Simulation summary

Calculations on CrPd8 [I4/mmm, No. 139] with PBEsol (remark: not the ground state) yield a net magnetic moment of 0.24 μB per atom.
Calculations on Sr3LiPd3 [Cmcm, No. 63] with HSE06 yield a volume of 25.8 Å³ per atom.
With rVV10, we obtain for HfTaSe3Te [P3m1, No. 156] a density of states within about 0.4 eV of the Fermi level of 0.390 states/eV per atom.
With LDA, we obtain for the (100) facet of Rh2Si [Pnma, No. 62] (film 10.7 angstroms in thickness) (remark: doubtful: it includes the strain energy of another functional's geometry) a surface energy of 2.73 J/m².
Calculations on V4Co3Ru [Im-3m, No. 229] with HSEsol yield a density of states within about 0.4 eV of the Fermi level of 0.427 states/eV per atom, a spin polarisation near the Fermi level of 67.52 % and a largest spin moment on one atom of 1.786 μB.
Calculations on In_Ag in Ni3AgCu4 [Pmm2, No. 25] (1/4 substitution) with r2SCAN yield a substitution energy of -0.60 eV.
With HSE06, we obtain for HfPd [Cmcm] a density of states within about 0.4 eV of the Fermi level of 0.462 states/eV per atom.
With r2SCAN+SOC, we obtain for the (001) facet of ZrPtGa2 [Pnma, No. 62] (film 19.7 angstroms in thickness) a density of states within about 0.2 eV of the Fermi level of 0.364 states/eV per atom.
Calculations on the (010) facet of Y5ZrSb6 [C2/m, No. 12] (film 12.8 angstroms in thickness) with HSEsol (remark: doubtful: it includes the strain energy of another functional's geometry) yield a surface energy of 1.17 J/m².
With PET-OMat-S (machine-learned potential), we obtain for the (111) facet of cubic Mg2Ge (film 7.4 angstroms in thickness) a surface energy of 0.57 J/m².
With PBEsol, we obtain for Be substituting for P in Ag3PSe4 [Pmn21] (1 in 4) a substitution energy of 0.04 eV.
Calculations on a neutral Co vacancy in CoCN2 [P63/mmc] (32-atom cell) with HSE06 yield a density of states within about 0.4 eV of the Fermi level of 0.221 states/eV per atom.
With MACE-MPA-0 (machine-learned potential), we obtain for FeCo3B2 [Fmm2, No. 42] a bulk modulus of 235 GPa.
With PBEsol, we obtain for CrIr5 [P4/mmm, No. 123] (remark: without LO-TO splitting) a highest zone-center phonon frequency of 268 cm⁻¹.
With r2SCAN, we obtain for the (010) facet of LuPtAl [Pnma, No. 62] (film 8.7 angstroms in thickness) a mean distance to the nearest neighbour of 2.625 Å, a distance between the film's outermost nuclei of 6.564 Å and a shortest distance between two atoms of 2.502 Å.
Calculations on Br_Te in La4SbAs2Te [P2/m, No. 10] (1/4 substitution) with r2SCAN+D4+SOC yield a density of states within about 0.4 eV of the Fermi level of 0.343 states/eV per atom.
Calculations on Au_Ir in ZrIr2Cu [P4/mmm, No. 123] (Au doping level: 6.25%) with r2SCAN+SOC yield a density of states within about 0.4 eV of the Fermi level of 0.598 states/eV per atom.
Calculations on the (110) surface of VPd [Pnma] (3.9 Å film) with HISS yield a density of states within about 0.2 eV of the Fermi level of 0.506 states/eV per atom.
With r2SCAN, we obtain for Hf6N5 [C2/m] a lattice constant a of 5.550 Å, a lattice constant b of 9.580 Å, a lattice constant c of 5.540 Å, a density of 13.66 g/cm³, a mean distance to the nearest neighbour of 2.225 Å and a β of the conventional cell of 109.7 °.
With r2SCAN, we obtain for Ta3NbN4O4 [C2, No. 5] a hole mass (harmonic mean over directions) of 0.561 m_e, a shear modulus (Hill average) of 71.60 GPa, a Young's modulus (Hill average) of 193.4 GPa, an energy of mixing from TaNO and NbNO in the I41md structure of 0.154 meV/atom, a Poisson's ratio (Hill average) of 0.351 and a longitudinal speed of sound in a polycrystal of 6.259 km/s.
Calculations on a (010)-oriented slab of AuAg4Sn (thickness ≈ 9 Å, indices referred to the ordered cell, Sb substituted for the outermost Sn) with r2SCAN (remark: doubtful) yield a density of states within about 0.2 eV of the Fermi level of 0.374 states/eV per atom.
Calculations on Cd2Zn5S5Se2 [R3m, No. 160] with r2SCAN yield a calculated widest gap near the Fermi level of 1.823 eV and a calculated gap between filled and empty levels of 1.823 eV.
With r2SCAN, we obtain for Co3PdNi [R3m, No. 160] an elastic constant C13 of 116.1 GPa, an elastic constant C33 of 365.9 GPa, an elastic constant C44 of 72.22 GPa, a largest spin moment on one atom of 2.018 μB and a Poisson's ratio (Hill average) of 0.306.
With HISS, we obtain for the (110) facet of La2RhPdGe4 [Amm2, No. 38] (film 7.7 angstroms in thickness) a work function of 3.72 eV.
Calculations on Au_Ir in CaIrP [P213, No. 198] (1/8 substitution) with r2SCAN yield a substitution energy of 0.87 eV.
With HISS, we obtain for the (100) facet of BaTiO3 [C2/m, No. 12] (film 12.9 angstroms in thickness) a calculated smallest direct gap of 5.737 eV. In experiments on bulk BaTiO3 (tetragonal, P4mm), the smallest direct gap is 3.05 eV (single crystal, 298 K, from k^2 extrapolation, optical absorption edge).
With r2SCAN+D3(BJ), we obtain for Nb_W^{×} (site 1 of 2) in NbWS4 [R3m, No. 160] (36-atom cell, μi = μi(pure element)) a formation energy of -0.98 eV.
Calculations on Br_I (site 1 of 3) in CsBe2I5 [C2, No. 5] (1/20 substitution) with r2SCAN yield a substitution energy of -0.62 eV.
With PET-OMat-S (machine-learned potential), we obtain for a neutral Hf vacancy in HfZrN2 [P-6m2] (48-atom cell, from the pure elements) a formation energy of 3.80 eV.
With rMS-RPBEl, we obtain for the (110) facet of PtGeS [Pca21, No. 29] (film 8.3 angstroms in thickness) a calculated band gap of 0.00 eV.
Calculations on NbMoSe2Te2 [P-6m2] with r2SCAN+rVV10 yield a density of states within about 0.4 eV of the Fermi level of 0.600 states/eV per atom.
With r2SCAN, we obtain for the (001) facet of AgCu4 [P4/nmm, No. 129] (film 17.1 angstroms in thickness) (remark: doubtful: this method may have relaxed the cell to another structure than the given one) a density of states within about 0.2 eV of the Fermi level of 0.283 states/eV per atom.